HSE06 gives BaVF<sub>6</sub> in P-1, #2 a calculated band gap of 3.28 eV.

r²SCAN+rVV10 gives Na<sub>3</sub>Pu<sub>2</sub>Cl<sub>8</sub> in C2/m, #12 an E_above_hull of 98 meV per atom, a cohesive energy of 3.90 eV atom⁻¹, a ρ<sub>calc</sub> of 3.92 g/cm3 and a SOC-corrected formation energy of -2.223 eV atom⁻¹.

r2SCAN predicts that Ta6Mo2Os in C2/m has a cell volume per atom of 16.9 Å³/atom.

r²SCAN+rVV10 shifted to the HSE06 gap predicts that Cs<sub>2</sub>SrZn<sub>2</sub>Se<sub>4</sub> in C2/m, #12 has a lowest photon energy with direct absorption coefficient α<sub>dir</sub> ≥ 1 μm⁻¹ of 3.06 eV, a calculated excess of the optical onset over the energy gap of 0.21 eV, a lowest photon energy with direct absorption coefficient α<sub>dir</sub> ≥ 10 μm⁻¹ of 4.04 eV, a direct optical absorption coefficient α at λ = 589 nm of 0.00 per μm and an ideal solar cell efficiency for a 0.5 μm thick absorber with direct absorption only of 4.4 %.

r²SCAN+rVV10 predicts that C<sub>8</sub>H<sub>16</sub>N<sub>2</sub>O<sub>2</sub>S<sub>2</sub> in P2<sub>1</sub>/c, #14 has a conduction-band density-of-states effective mass of 5.8 m_0, an effective density of states in the conduction band at 300 K of 3.5e+20 cm^-3, a gap to the next-higher conduction band of 0.00 eV, an effective hole mass of 8.6 m_0, a hole DOS effective mass of 10 m_0 and a 300 K effective density of valence-band states N<sub>V</sub> of 8.3e+20 cm^-3.

r²SCAN+rVV10 predicts that high-temperature Tl<sub>3</sub>PbBr<sub>5</sub> has a valence-band separation E<sub>v1</sub> − E<sub>v2</sub> of 0.02 eV.

r²SCAN+rVV10 predicts that C11H19NO in P-1 has a valence-band separation E<sub>v1</sub> − E<sub>v2</sub> of 0.14 eV.

r2SCAN gives Pd<sub>8</sub>AlSb<sub>2</sub> in Immm, #71 a cell volume per atom of 16.3 Å³/atom.